compound	space group	case	method	remark	result
low quartz (silicon dioxide)	-	Cu at an interstitial site complexed with Al substituting for Si (Cuᵢ–Al_Si), charge 0, C1 symmetry, local vibrational mode: the only one, mostly of atoms other than the defect's Al, in a phonon gap	PBEsol at r2SCAN's lattice	its lab check passed, but had no case like this	vibrational frequency in the harmonic approximation 971 cm^-1
(2×1)-reconstructed Si(100) surface with each dimer capped by one NH₂ and one H and all NH₂ on the same side of the row	-	band of the antisymmetric N-H stretch of NH2 bonded to Si (4 modes per cell) at the reacting site before the step N-H* + MoO2Cl2 → N-MoO2Cl* + HCl, 1.2 nm² supercell	r2SCAN+rVV10	not checked against measurements; this method's intensities are noisy on Si and Ge, and weak ones by twofold or more	absolute IR intensity A per cell (E-field perpendicular to the surface) 2.2 km/mol
one N atom replacing one O atom in a-InGaZnO₄ at a reduced density of 4.75 g/cm³	-	site: O, original bonds: O–In 2.11 Å, O–In 2.14 Å, O–In 2.26 Å	HSE06 (relaxed in HSE06)	a learned potential made the glass; not checked against measurements, and a related check on crystals missed; one site in one model	charge-state transition level (+/0) under the CBM 1.07 eV; charge-state transition level (0/-) under the CBM 0.70 eV; charge-state transition level (+/-) referenced to the VBM 1.93 eV; charge-state transition level (+/0) referenced to the VBM 1.75 eV; charge-state transition level (0/-) referenced to the VBM 2.11 eV
Ru(0001) surface with a monolayer of hydrogen adsorbed at fcc hollow sites	-	reacted SiI4 (split into I3Si (on Ru) and I (on Ru)), coverage 0.99 × 10¹⁴ cm⁻²	r2SCAN on r2SCAN+rVV10 geometries	other products may be lower	Φ_(surface+adsorbate) 5.22 eV
monoclinic HfO2	P21/c	F on O's site next to a vacancy of O, on the O site with 3 Hf neighbours at a mean 2.08 Å and the O site with 3 Hf neighbours at a mean 2.08 Å, net spin 0 μB at charge +3 and 1 μB at charge +2	r2SCAN meta-GGA	the pair isn't bound at some charges; such values missed their lab check	0 K emission peak width (FWHM) for capture of a CBM electron by the +3 charge state 0.49 eV